Crystal, Space group, Functional, Limited density-of-states mass of the electrons in r2SCAN [mₑ]
Lu2Br2Cl, C2/m, "derived from a calculation of effective masses (r2SCAN on HSE06+D3's structure, without spin-orbit coupling)", 2.20